Simulation summary

We ran r2SCAN meta-GGA on Sc₄NbRu₅ (P4/mmm) and found that its ρ (I ∥ a) at 300 K is 6.2 uOhm cm and its ρ (I ∥ c) at 300 K is 9.3 uOhm cm. When Hf₅Ge₃ (P6₃/mcm) is calculated with PBEsol with spin–orbit coupling, the ρ (I ∥ a) at 300 K is 56 uOhm cm and the ρ (I ∥ c) at 300 K is 24 uOhm cm. In experiments on Hf5Ge3 (P63/mcm), the resistivity is 127.7 μΩ cm. We ran r2SCAN meta-GGA on Zr₅SiSb₃ (P6₃/mcm) and found that its ρ (I ∥ a) at 300 K is 73 uOhm cm and its ρ (I ∥ c) at 300 K is 39 uOhm cm. When SrAu₂Al₂ (P4/nmm) is calculated with PBEsol with spin–orbit coupling, the ρ (I ∥ a) at 300 K is 24 uOhm cm and the ρ (I ∥ c) at 300 K is 72 uOhm cm. We ran r2SCAN meta-GGA on CuGe (P6₃/mmc) and found that its ρ (I ∥ a) at 300 K is 9.3 uOhm cm and its ρ (I ∥ c) at 300 K is 12 uOhm cm. When Ni3Cu (P4/mmm) is calculated with DFT (PBEsol), the ρ (I ∥ a) at 300 K is 6.8 uOhm cm and the ρ (I ∥ c) at 300 K is 13 uOhm cm. We ran PBEsol with spin–orbit coupling on SrPdSn₃ (I4mm) and found that its ρ (I ∥ a) at 300 K is 21 uOhm cm and its ρ (I ∥ c) at 300 K is 32 uOhm cm. We ran PBEsol with spin–orbit coupling on HgSb₂ (P3̄m1) and found that its ρ (I ∥ a) at 300 K is 24 uOhm cm and its ρ (I ∥ c) at 300 K is 21 uOhm cm. When Rh₆Sn₅B₂ (P6̄2m) is calculated with r2SCAN meta-GGA, the ρ (I ∥ a) at 300 K is 20 uOhm cm and the ρ (I ∥ c) at 300 K is 18 uOhm cm. We ran r2SCAN meta-GGA on Ti₄CO (I4₁md) and found that its ρ (I ∥ a) at 300 K is 54 uOhm cm and its ρ (I ∥ c) at 300 K is 23 uOhm cm. When D022 hafnium trialuminide is calculated with r2SCAN meta-GGA, the ρ (I ∥ a) at 300 K is 9.2 uOhm cm and the ρ (I ∥ c) at 300 K is 10 uOhm cm. When Y₃Ge₅ (Fdd2) is calculated with r2SCAN meta-GGA, the ρ (I ∥ a) at 300 K is 160 uOhm cm, the 300 K resistivity in the b direction is 68 uOhm cm and the ρ (I ∥ c) at 300 K is 280 uOhm cm.